Simulation summary

Calculations on Ca3Sn2O7 in Cmc2_1, orthorhombic with DFT (r2SCAN) yield an average QTAIM charge of Ca of 1.59 e, an average QTAIM charge of Sn of 2.55 e and an average QTAIM charge of O of -1.41 e.

Calculations on C4H7CdIN2OS2 in P21/c with r2SCAN+rVV10 yield an average QTAIM charge of Cd of 1.06 e, an average QTAIM charge of C of 0.51 e, an average QTAIM charge of O of -1.15 e, an average QTAIM charge of N of -1.34 e, an average QTAIM charge of H of 0.17 e and an average QTAIM charge of S of 0.04 e.

Calculations on MgAg2 in I4/mmm, tetragonal with DFT (r2SCAN) yield an average QTAIM charge of Mg of 1.57 e and an average QTAIM charge of Ag of -0.78 e.

Calculations on CaMgCu2Ga2 in P-3m1 with DFT (r2SCAN) yield an average QTAIM charge of Ca of 1.41 e, an average QTAIM charge of Mg of 1.59 e, an average QTAIM charge of Cu of -0.84 e and an average QTAIM charge of Ga of -0.66 e.

With r2SCAN+rVV10, we obtain for Rb2Sc2ZrS6 in C2/m, monoclinic an average QTAIM charge of Rb of 0.82 e, an average QTAIM charge of Sc of 1.88 e, an average QTAIM charge of Zr of 2.23 e and an average QTAIM charge of S of -1.27 e.

With DFT (r2SCAN), we obtain for Ta2Ru5SiB2 in P4/mbm an average QTAIM charge of Ta of 1.47 e, an average QTAIM charge of Ru of -0.58 e, an average QTAIM charge of Si of 0.56 e and an average QTAIM charge of B of -0.29 e.

With DFT (r2SCAN), we obtain for SrIn4 in I4/mmm an average QTAIM charge of Sr of 1.42 e and an average QTAIM charge of In of -0.36 e.

With DFT (r2SCAN), we obtain for Ca3Au7Si4 in C2/m, monoclinic an average QTAIM charge of Ca of 1.44 e, an average QTAIM charge of Au of -0.82 e and an average QTAIM charge of Si of 0.35 e.

With r2SCAN+rVV10, we obtain for Cs3In2P3 in P2_1/m, monoclinic an average QTAIM charge of Cs of 0.73 e, an average QTAIM charge of In of 0.82 e and an average QTAIM charge of P of -1.28 e.

With DFT (r2SCAN), we obtain for PtZnGe in P4/nmm an average QTAIM charge of Pt of -0.94 e, an average QTAIM charge of Zn of 0.38 e and an average QTAIM charge of Ge of 0.57 e.

With DFT (r2SCAN), we obtain for TiTaZn4 in F-43m, cubic an average QTAIM charge of Ti of 1.20 e, an average QTAIM charge of Ta of 0.47 e and an average QTAIM charge of Zn of -0.42 e.

With DFT (r2SCAN), we obtain for MgAu4ZnAl2 in R-3m, rhombohedral an average QTAIM charge of Mg of 1.65 e, an average QTAIM charge of Au of -1.43 e, an average QTAIM charge of Zn of 0.64 e and an average QTAIM charge of Al of 1.71 e.

Calculations on YZn3 in Cmcm, orthorhombic with DFT (r2SCAN) yield an average QTAIM charge of Y of 1.62 e and an average QTAIM charge of Zn of -0.54 e.

Calculations on Ca8Sb4H2O in I4/mmm, tetragonal with DFT (r2SCAN) yield an average QTAIM charge of Ca of 1.42 e, an average QTAIM charge of Sb of -2.05 e, an average QTAIM charge of O of -1.55 e and an average QTAIM charge of H of -0.80 e.

Calculations on Rb3AsF6 in R3, rhombohedral with DFT (r2SCAN) yield an average QTAIM charge of Rb of 0.91 e, an average QTAIM charge of As of 2.04 e and an average QTAIM charge of F of -0.79 e.

Calculations on CsTbZnSe3 in Cmcm, orthorhombic with r2SCAN+rVV10 yield an average QTAIM charge of Cs of 0.81 e, an average QTAIM charge of Tb of 1.89 e, an average QTAIM charge of Zn of 0.73 e and an average QTAIM charge of Se of -1.14 e.

With DFT (r2SCAN), we obtain for KCa3RhO6 in R-3c, rhombohedral an average QTAIM charge of K of 0.77 e, an average QTAIM charge of Ca of 1.59 e, an average QTAIM charge of Rh of 1.68 e and an average QTAIM charge of O of -1.20 e.

With DFT (r2SCAN), we obtain for Yb2GaPO6 in I4/m, tetragonal an average QTAIM charge of Yb of 1.71 e, an average QTAIM charge of Ga of 1.93 e, an average QTAIM charge of P of 3.59 e and an average QTAIM charge of O of -1.49 e.

With r2SCAN+U, we obtain for Na2CeYF8 in I-4m2, tetragonal an average QTAIM charge of Na of 0.91 e, an average QTAIM charge of Ce of 2.35 e, an average QTAIM charge of Y of 2.41 e and an average QTAIM charge of F of -0.82 e.

With DFT (r2SCAN), we obtain for CrFe4Pd in F-43m an average QTAIM charge of Cr of 0.76 e, an average QTAIM charge of Fe of -0.01 e and an average QTAIM charge of Pd of -0.73 e.

With DFT (r2SCAN), we obtain for Mn2NiPd5 in I4/mmm, tetragonal an average QTAIM charge of Mn of 0.93 e, an average QTAIM charge of Ni of 0.09 e and an average QTAIM charge of Pd of -0.39 e.

With DFT (r2SCAN), we obtain for PtAgIn4 in P4/mmm, tetragonal an average QTAIM charge of Pt of -1.31 e, an average QTAIM charge of Ag of -0.65 e and an average QTAIM charge of In of 0.49 e.

Calculations on Pd9PtIn2 in P4/mmm, tetragonal with DFT (r2SCAN) yield an average QTAIM charge of Pd of -0.16 e, an average QTAIM charge of Pt of -0.24 e and an average QTAIM charge of In of 0.86 e.

Calculations on CaYSn2 in Pmc2_1, orthorhombic with DFT (r2SCAN) yield an average QTAIM charge of Ca of 1.34 e, an average QTAIM charge of Y of 1.53 e and an average QTAIM charge of Sn of -1.43 e.